Relaxed structures from a DFT study of Mn substituting for Ru at the coincidence interface of RuAl(110) with Si-terminated 3C-SiC(111)

They can include metastable forms and reference structures, such as a clean host or a free molecule. Learned potentials proposed many of the starting structures, and made any amorphous part.

A periodic cell (Al78C80MnRu77Si80, net moment 4.3 μB), relaxed in r2SCAN with the first 66 atoms held:
316
Lattice="-8.9482 8.4365 0 -5.9655 -12.6547 0 -0.5415 -0.1772 22.9711" pbc="T T T"
Si -8.289 -10.577 20.204
Si -5.266 -9.76 20.234
Si -10.53 -8.459 20.198
Si -4.512 -6.818 20.2
Si -12.781 -6.377 20.186
Si -9.772 -5.571 20.23
Si -6.78 -4.674 20.187
Si -14.988 -4.277 20.176
Si -3.815 -3.89 20.176
Si -11.979 -3.455 20.225
Si -9.026 -2.583 20.207
Si -6.049 -1.75 20.206
Si -3.044 -0.958 20.249
Si -11.249 -0.465 20.199
Si -8.294 0.38 20.213
Si -5.274 1.254 20.211
Si -10.504 2.497 20.154
Si -7.533 3.328 20.23
Si -9.776 5.386 20.202
Si -7.515 -7.658 20.253
C -7.003 -9.369 20.807
C -9.242 -7.257 20.842
C -3.278 -5.556 20.793
C -11.516 -5.171 20.834
C -8.513 -4.281 20.769
C -5.529 -3.414 20.829
C -2.553 -2.675 20.818
C -10.742 -2.168 20.755
C -12.961 -0.067 20.777
C -10.011 0.809 20.804
C -7.011 1.589 20.839
C -9.258 3.713 20.79
C -6.299 4.602 20.774
C -8.579 6.693 20.828
C -6.235 -6.356 20.936
C -13.73 -3.068 20.883
C -7.768 -1.312 20.882
C -4.812 -0.457 20.858
C -1.851 0.372 20.894
C -4.04 2.533 20.858
Ru -6.372 -0.106 22.499
Ru -6.388 -4.475 22.636
Ru -15.377 -4.432 22.608
Ru -3.488 -0.151 22.619
Ru -9.481 -8.559 22.699
Ru -6.478 -8.618 22.744
Ru -3.326 -4.41 22.695
Ru -9.369 -4.341 22.678
Ru -9.439 -0.077 22.74
Al -11.008 1.851 22.734
Al -10.937 -6.439 22.801
Ru -12.351 -4.352 22.76
Al -4.968 -2.362 22.795
Al -2.024 -2.256 22.817
Al -10.909 -2.214 22.808
Al -7.884 -2.237 22.832
Al -7.847 1.945 22.787
Ru -6.439 4.141 22.818
Al -7.944 6.161 22.79
Al -7.885 -10.7 22.891
Al -7.975 -6.51 22.857
Al -4.991 -6.472 22.894
Al -13.923 -2.303 22.874
Ru -12.575 -0.149 22.872
Al -4.851 2.02 22.853
Ru -9.382 3.953 22.886
Al -7.368 -4.181 1.832
Al -4.392 -4.2 1.839
Ru -5.88 -2.084 1.837
Al -4.425 0.021 1.85
Ru -8.901 2.183 1.819
Ru -8.883 6.32 1.834
Ru -5.903 -10.543 1.91
Al -10.322 -8.411 1.909
Al -7.414 -8.406 1.865
Ru -11.857 -6.305 1.9
Ru -8.898 -6.268 1.89
Ru -5.917 -6.298 1.932
Al -13.359 -4.203 1.9
Al -10.403 -4.169 1.912
Ru -11.874 -2.059 1.89
Ru -8.869 -2.084 1.861
Ru -2.933 -2.061 1.865
Al -10.341 0.021 1.891
Al -7.371 0.029 1.859
Al -1.387 0.002 1.874
Ru -11.868 2.108 1.905
Ru -5.878 2.13 1.854
Ru -2.894 2.099 1.908
Al -4.477 -8.416 1.985
Al -7.346 4.247 1.991
Al -10.455 4.257 1.956
Ru -8.897 0.041 3.95
Al -7.365 -10.534 4.035
Ru -8.866 -8.421 3.991
Ru -5.922 -8.419 4.023
Al -10.372 -6.303 4.012
Al -7.398 -6.295 4.015
Al -4.412 -6.305 4.042
Ru -14.844 -4.209 3.996
Ru -11.881 -4.197 3.998
Ru -8.874 -4.182 3.97
Ru -5.892 -4.18 3.967
Ru -2.949 -4.191 4.005
Al -13.361 -2.082 4.037
Al -10.386 -2.078 3.994
Al -7.378 -2.072 3.996
Al -4.405 -2.074 4.015
Al -1.42 -2.097 4.003
Ru -11.865 0.035 4.018
Ru -5.897 0.023 3.959
Ru -2.886 0.014 3.96
Al -10.377 2.145 4.013
Al -7.405 2.134 3.987
Al -4.409 2.121 4.015
Ru -8.897 4.24 3.999
Ru -5.879 4.23 4.005
Al -7.405 6.336 3.996
Al -7.452 0.024 6.002
Al -4.34 0.017 5.998
Al -10.371 -8.426 6.08
Al -7.376 -8.423 6.112
Al -4.417 -8.402 6.12
Ru -11.888 -6.302 6.102
Ru -8.866 -6.302 6.106
Al -13.373 -4.188 6.109
Al -10.377 -4.191 6.054
Al -7.386 -4.173 6.06
Al -4.415 -4.185 6.116
Ru -11.869 -2.066 6.146
Ru -8.909 -2.076 6.087
Ru -2.894 -2.096 6.149
Al -10.375 0.042 6.106
Al -1.42 0.009 6.118
Ru -5.915 2.063 6.149
Ru -2.896 2.11 6.11
Ru -8.9 2.152 6.131
Al -10.384 4.243 6.112
Al -7.396 4.225 6.072
Ru -8.879 6.34 6.147
Ru -5.891 -10.528 6.17
Ru -5.909 -6.299 6.151
Ru -5.887 -2.027 6.176
Ru -11.868 2.152 6.156
Ru -8.908 -4.224 8.142
Al -7.476 -2.155 8.13
Mn -5.863 -0.008 8.149
Al -4.38 2.199 8.115
Al -7.404 -10.544 8.25
Ru -8.866 -8.406 8.169
Al -10.37 -6.32 8.15
Ru -14.862 -4.226 8.248
Ru -11.847 -4.19 8.172
Ru -5.933 -4.233 8.207
Al -4.322 -2.193 8.243
Al -10.386 -2.042 8.235
Ru -3.002 -0.028 8.244
Ru -11.872 0.095 8.249
Ru -8.814 0.052 8.194
Al -7.435 2.198 8.237
Ru -8.877 4.29 8.238
Ru -5.932 4.257 8.162
Ru -5.896 -8.382 8.26
Al -7.409 -6.318 8.288
Al -4.426 -6.295 8.299
Ru -2.892 -4.218 8.281
Al -13.325 -2.066 8.285
Al -1.43 -2.083 8.334
Al -10.342 2.141 8.313
Al -7.394 6.382 8.29
Al -10.416 -8.447 10.113
Al -7.436 -8.497 10.203
Al -7.507 -4.185 10.191
Al -4.525 -4.199 10.172
Al -13.246 -4.117 10.19
Al -10.317 -4.085 10.202
Ru -5.959 -2.027 10.182
Al -7.352 0.044 10.245
Al -10.381 0.082 10.223
Al -1.492 0.055 10.249
Al -10.256 4.216 10.233
Al -7.353 4.272 10.211
Al -4.422 -8.435 10.287
Ru -8.846 -2.055 10.293
Ru -5.767 2.013 10.252
Ru -2.992 2.111 10.346
Ru -5.882 -10.542 10.37
Ru -11.804 -6.308 10.354
Ru -9.06 -6.299 10.374
Al -4.378 -0.115 10.363
Ru -11.806 -2.048 10.457
Ru -8.774 2.1 10.535
Ru -11.966 2.218 10.649
Ru -6.084 -6.281 10.831
Ru -2.898 -2.296 10.845
Ru -8.826 6.546 10.781
Si -6.067 -1.668 12.546
Si -10.399 2.407 12.532
Si -8.293 -10.54 12.601
Si -5.362 -9.771 12.588
Si -4.505 -6.83 12.61
Si -12.736 -6.384 12.555
Si -9.749 -5.508 12.582
Si -15.008 -4.194 12.623
Si -11.999 -3.297 12.619
Si -9.042 -2.543 12.621
Si -11.318 -0.586 12.634
Si -5.359 1.334 12.605
Si -7.625 3.253 12.616
Si -10.557 -8.475 12.672
Si -7.588 -7.581 12.66
Si -6.788 -4.638 12.683
Si -3.851 -3.788 12.652
Si -3.112 -0.776 12.713
Si -8.339 0.48 12.668
Si -9.81 5.434 12.669
C -3.277 -5.511 13.136
C -6.28 -6.356 13.209
C -11.512 -5.063 13.198
C -2.589 -2.522 13.215
C -6.347 4.573 13.245
C -8.524 6.719 13.172
C -7.07 -9.278 13.29
C -9.309 -7.201 13.3
C -8.523 -4.241 13.288
C -5.557 -3.372 13.279
C -13.752 -2.99 13.31
C -7.788 -1.255 13.258
C -4.845 -0.387 13.273
C -13.04 -0.077 13.276
C -1.818 0.422 13.296
C -10.08 0.742 13.31
C -4.068 2.516 13.328
C -9.323 3.763 13.305
C -10.731 -2.173 13.405
C -7.062 1.655 13.378
Si -3.298 -5.541 15.107
Si -11.519 -5.092 15.124
Si -6.318 4.589 15.148
Si -8.54 6.705 15.134
Si -7.059 -9.299 15.174
Si -9.291 -7.207 15.186
Si -6.286 -6.372 15.158
Si -8.534 -4.247 15.171
Si -5.56 -3.393 15.161
Si -13.761 -2.988 15.178
Si -2.597 -2.55 15.164
Si -10.76 -2.157 15.23
Si -7.793 -1.28 15.161
Si -4.829 -0.418 15.165
Si -13.023 -0.06 15.162
Si -1.827 0.407 15.18
Si -10.045 0.776 15.178
Si -7.051 1.658 15.215
Si -4.063 2.508 15.2
Si -9.303 3.753 15.171
C -5.036 -5.106 15.734
C -6.547 -10.995 15.801
C -8.779 -8.888 15.828
C -5.798 -8.055 15.796
C -11.036 -6.787 15.769
C -8.02 -5.949 15.781
C -13.265 -4.695 15.763
C -10.268 -3.861 15.819
C -7.284 -2.983 15.791
C -4.315 -2.125 15.778
C -12.511 -1.739 15.814
C -1.328 -1.309 15.762
C -9.514 -0.891 15.828
C -6.546 -0.034 15.827
C -3.558 0.808 15.815
C -11.78 1.217 15.77
C -8.803 2.063 15.8
C -5.801 2.921 15.819
C -11.044 4.184 15.752
C -8.05 5.017 15.772
Si -6.545 -10.998 17.687
Si -8.778 -8.887 17.711
Si -5.79 -8.065 17.699
Si -11.03 -6.793 17.672
Si -8.023 -5.957 17.689
Si -5.042 -5.116 17.651
Si -13.259 -4.691 17.666
Si -10.269 -3.855 17.705
Si -7.285 -2.991 17.681
Si -4.311 -2.147 17.682
Si -12.503 -1.737 17.696
Si -1.329 -1.321 17.68
Si -9.518 -0.886 17.695
Si -6.543 -0.033 17.706
Si -3.559 0.805 17.702
Si -11.768 1.21 17.666
Si -8.783 2.057 17.682
Si -5.796 2.924 17.694
Si -11.033 4.17 17.66
Si -8.043 5.006 17.676
C -8.276 -10.594 18.323
C -5.284 -9.767 18.322
C -10.515 -8.471 18.302
C -7.51 -7.632 18.34
C -4.548 -6.796 18.301
C -12.774 -6.378 18.292
C -9.767 -5.552 18.319
C -6.769 -4.694 18.287
C -15.004 -4.265 18.291
C -3.814 -3.845 18.276
C -12.015 -3.443 18.313
C -9.007 -2.582 18.314
C -6.037 -1.73 18.319
C -3.063 -0.897 18.334
C -11.252 -0.471 18.291
C -8.275 0.371 18.323
C -5.285 1.232 18.325
C -10.523 2.476 18.271
C -7.532 3.311 18.311
C -9.778 5.422 18.289

A periodic cell (Al78C80MnRu77Si80, net moment 4.4 μB), relaxed in r2SCAN with the first 66 atoms held:
316
Lattice="-8.9482 8.4365 0 -5.9655 -12.6547 0 -0.5415 -0.1772 22.9711" pbc="T T T"
Si -8.289 -10.577 20.204
Si -5.266 -9.76 20.234
Si -10.53 -8.459 20.198
Si -4.512 -6.818 20.2
Si -12.781 -6.377 20.186
Si -9.772 -5.571 20.23
Si -6.78 -4.674 20.187
Si -14.988 -4.277 20.176
Si -3.815 -3.89 20.176
Si -11.979 -3.455 20.225
Si -9.026 -2.583 20.207
Si -6.049 -1.75 20.206
Si -3.044 -0.958 20.249
Si -11.249 -0.465 20.199
Si -8.294 0.38 20.213
Si -5.274 1.254 20.211
Si -10.504 2.497 20.154
Si -7.533 3.328 20.23
Si -9.776 5.386 20.202
Si -7.515 -7.658 20.253
C -7.003 -9.369 20.807
C -9.242 -7.257 20.842
C -3.278 -5.556 20.793
C -11.516 -5.171 20.834
C -8.513 -4.281 20.769
C -5.529 -3.414 20.829
C -2.553 -2.675 20.818
C -10.742 -2.168 20.755
C -12.961 -0.067 20.777
C -10.011 0.809 20.804
C -7.011 1.589 20.839
C -9.258 3.713 20.79
C -6.299 4.602 20.774
C -8.579 6.693 20.828
C -6.235 -6.356 20.936
C -13.73 -3.068 20.883
C -7.768 -1.312 20.882
C -4.812 -0.457 20.858
C -1.851 0.372 20.894
C -4.04 2.533 20.858
Ru -6.372 -0.106 22.499
Ru -6.388 -4.475 22.636
Ru -15.377 -4.432 22.608
Ru -3.488 -0.151 22.619
Ru -9.481 -8.559 22.699
Ru -6.478 -8.618 22.744
Ru -3.326 -4.41 22.695
Ru -9.369 -4.341 22.678
Ru -9.439 -0.077 22.74
Al -11.008 1.851 22.734
Al -10.937 -6.439 22.801
Ru -12.351 -4.352 22.76
Al -4.968 -2.362 22.795
Al -2.024 -2.256 22.817
Al -10.909 -2.214 22.808
Al -7.884 -2.237 22.832
Al -7.847 1.945 22.787
Ru -6.439 4.141 22.818
Al -7.944 6.161 22.79
Al -7.885 -10.7 22.891
Al -7.975 -6.51 22.857
Al -4.991 -6.472 22.894
Al -13.923 -2.303 22.874
Ru -12.575 -0.149 22.872
Al -4.851 2.02 22.853
Ru -9.382 3.953 22.886
Al -7.376 -4.181 1.828
Al -4.379 -4.201 1.823
Ru -5.88 -2.084 1.838
Ru -8.9 2.182 1.824
Ru -8.888 6.322 1.835
Ru -5.907 -10.543 1.91
Al -10.32 -8.408 1.909
Al -7.417 -8.406 1.865
Ru -11.861 -6.302 1.896
Ru -8.898 -6.271 1.888
Ru -5.918 -6.299 1.933
Al -13.373 -4.202 1.883
Al -10.399 -4.168 1.907
Ru -11.874 -2.057 1.89
Ru -8.869 -2.08 1.858
Ru -2.933 -2.06 1.863
Al -10.329 0.021 1.909
Al -7.376 0.03 1.862
Al -4.423 0.022 1.853
Al -1.401 0.004 1.888
Ru -11.865 2.105 1.904
Ru -5.879 2.131 1.854
Ru -2.896 2.102 1.907
Al -4.478 -8.417 1.987
Al -7.352 4.249 1.992
Al -10.455 4.256 1.956
Ru -5.866 -4.184 3.93
Al -7.373 -10.533 4.035
Ru -8.869 -8.417 3.996
Ru -5.93 -8.415 4.021
Al -10.372 -6.296 4.015
Al -7.407 -6.29 4.021
Al -4.403 -6.314 4.042
Ru -14.849 -4.206 3.996
Ru -11.906 -4.19 3.964
Ru -8.878 -4.179 3.964
Ru -2.947 -4.192 4.008
Al -13.371 -2.071 4.035
Al -10.374 -2.076 4.004
Al -7.389 -2.079 3.993
Al -4.395 -2.071 4.006
Al -1.431 -2.089 4.002
Ru -11.859 0.034 4.017
Ru -8.875 0.036 3.984
Ru -5.901 0.024 3.963
Ru -2.911 0.019 3.988
Al -10.371 2.137 4.016
Al -7.412 2.14 3.979
Al -4.409 2.128 4.005
Ru -8.906 4.242 4.001
Ru -5.881 4.239 3.999
Al -7.413 6.338 3.993
Al -10.44 -4.191 5.971
Al -7.327 -4.182 5.973
Al -10.368 -8.402 6.082
Al -7.39 -8.41 6.117
Al -4.418 -8.403 6.113
Ru -11.901 -6.297 6.095
Ru -5.904 -6.308 6.143
Al -13.372 -4.182 6.11
Al -4.416 -4.199 6.117
Ru -11.874 -2.063 6.134
Ru -5.886 -2.088 6.101
Al -10.37 0.029 6.108
Al -7.399 0.018 6.085
Al -4.4 0.017 6.072
Al -1.424 0.017 6.117
Ru -8.894 2.148 6.142
Ru -5.925 2.132 6.085
Ru -2.908 2.117 6.108
Al -10.386 4.245 6.12
Al -7.409 4.242 6.069
Ru -8.894 6.347 6.144
Ru -5.901 -10.522 6.17
Ru -8.87 -6.231 6.16
Ru -8.897 -2.141 6.162
Ru -2.902 -2.093 6.158
Ru -11.858 2.152 6.157
Al -10.418 -6.374 8.14
Mn -8.91 -4.183 8.092
Al -7.353 -2.008 8.149
Al -4.43 2.14 8.104
Ru -8.882 -8.422 8.178
Ru -14.855 -4.223 8.247
Ru -11.772 -4.184 8.165
Ru -6.02 -4.237 8.199
Al -4.408 -2.125 8.239
Al -10.454 -1.972 8.234
Ru -5.861 0.03 8.165
Ru -2.933 -0.024 8.247
Ru -8.885 0.058 8.21
Al -7.383 2.133 8.245
Ru -5.946 4.244 8.162
Ru -8.872 4.274 8.238
Al -7.408 -10.546 8.251
Ru -5.891 -8.403 8.262
Al -7.369 -6.382 8.281
Al -4.442 -6.276 8.29
Ru -2.919 -4.184 8.277
Al -13.319 -2.074 8.276
Al -1.422 -2.088 8.344
Ru -11.895 0.122 8.25
Al -10.358 2.163 8.321
Al -7.395 6.387 8.282
Al -10.406 -8.389 10.117
Al -4.533 -4.2 10.149
Al -7.446 -8.507 10.205
Al -7.507 -4.184 10.236
Al -13.241 -4.115 10.17
Al -10.359 -4.067 10.249
Ru -8.872 -2.091 10.228
Al -7.299 0.03 10.203
Al -10.397 0.095 10.237
Al -10.259 4.217 10.228
Al -7.358 4.275 10.214
Al -4.429 -8.427 10.295
Ru -11.818 -6.29 10.349
Ru -9.053 -6.219 10.287
Ru -5.974 -2.115 10.274
Al -4.446 -0.136 10.289
Al -1.492 0.053 10.262
Ru -5.72 2.094 10.328
Ru -5.88 -10.545 10.366
Ru -3.023 2.107 10.353
Ru -11.818 -2.033 10.455
Ru -8.768 2.085 10.538
Ru -11.978 2.233 10.649
Ru -6.097 -6.3 10.821
Ru -8.822 6.549 10.778
Ru -2.896 -2.302 10.855
Si -10.401 2.405 12.53
Si -8.293 -10.541 12.606
Si -5.359 -9.776 12.586
Si -4.508 -6.832 12.61
Si -12.734 -6.393 12.557
Si -9.737 -5.525 12.56
Si -15.005 -4.2 12.622
Si -3.851 -3.782 12.648
Si -11.993 -3.3 12.617
Si -9.026 -2.528 12.598
Si -6.065 -1.653 12.585
Si -11.32 -0.585 12.636
Si -5.352 1.323 12.629
Si -7.613 3.244 12.617
Si -10.565 -8.507 12.674
Si -7.582 -7.59 12.661
Si -6.777 -4.629 12.694
Si -3.118 -0.778 12.708
Si -8.331 0.484 12.658
Si -9.809 5.432 12.666
C -3.279 -5.509 13.13
C -6.28 -6.356 13.207
C -11.502 -5.07 13.185
C -2.584 -2.522 13.216
C -8.521 6.714 13.173
C -7.064 -9.284 13.293
C -9.309 -7.217 13.284
C -8.52 -4.24 13.273
C -5.548 -3.37 13.298
C -13.747 -2.995 13.306
C -7.789 -1.248 13.27
C -4.838 -0.388 13.297
C -13.041 -0.078 13.276
C -1.817 0.419 13.291
C -10.078 0.741 13.307
C -9.319 3.758 13.298
C -6.345 4.569 13.254
C -10.722 -2.173 13.396
C -7.058 1.65 13.389
C -4.06 2.504 13.351
Si -3.298 -5.542 15.104
Si -11.514 -5.096 15.118
Si -8.537 6.702 15.133
Si -7.057 -9.302 15.177
Si -9.291 -7.213 15.177
Si -6.286 -6.373 15.159
Si -8.533 -4.247 15.16
Si -5.556 -3.394 15.174
Si -13.758 -2.991 15.175
Si -2.595 -2.551 15.162
Si -10.755 -2.158 15.223
Si -7.794 -1.278 15.165
Si -4.825 -0.419 15.181
Si -13.022 -0.061 15.161
Si -1.826 0.405 15.18
Si -10.043 0.775 15.177
Si -7.05 1.655 15.222
Si -4.059 2.503 15.213
Si -9.302 3.75 15.168
Si -6.317 4.587 15.152
C -5.035 -5.11 15.737
C -11.042 4.182 15.749
C -6.544 -10.999 15.8
C -8.775 -8.889 15.832
C -5.797 -8.056 15.796
C -11.033 -6.789 15.767
C -8.022 -5.951 15.774
C -13.26 -4.698 15.759
C -10.265 -3.863 15.813
C -7.284 -2.984 15.792
C -4.31 -2.128 15.787
C -12.508 -1.741 15.81
C -1.326 -1.311 15.761
C -9.515 -0.891 15.83
C -6.544 -0.036 15.835
C -3.553 0.805 15.826
C -11.779 1.217 15.767
C -8.803 2.061 15.801
C -5.799 2.919 15.824
C -8.05 5.015 15.772
Si -6.543 -11 17.686
Si -8.776 -8.887 17.713
Si -5.789 -8.066 17.699
Si -11.028 -6.794 17.671
Si -8.024 -5.958 17.685
Si -5.041 -5.118 17.653
Si -13.257 -4.693 17.664
Si -10.268 -3.856 17.702
Si -7.286 -2.992 17.681
Si -4.309 -2.149 17.686
Si -12.502 -1.739 17.694
Si -1.327 -1.322 17.68
Si -9.518 -0.887 17.696
Si -6.543 -0.034 17.71
Si -3.556 0.803 17.709
Si -11.767 1.21 17.665
Si -8.784 2.056 17.683
Si -5.795 2.923 17.697
Si -11.033 4.169 17.659
Si -8.043 5.004 17.676
C -8.273 -10.594 18.325
C -5.283 -9.768 18.321
C -10.514 -8.472 18.303
C -7.509 -7.632 18.34
C -4.547 -6.798 18.302
C -12.773 -6.38 18.291
C -9.766 -5.552 18.318
C -6.769 -4.696 18.286
C -15.002 -4.267 18.29
C -3.813 -3.848 18.277
C -12.013 -3.444 18.311
C -9.007 -2.583 18.314
C -6.036 -1.732 18.321
C -3.061 -0.899 18.337
C -11.253 -0.472 18.291
C -8.275 0.37 18.324
C -5.283 1.231 18.328
C -10.523 2.475 18.271
C -7.532 3.31 18.312
C -9.778 5.421 18.288
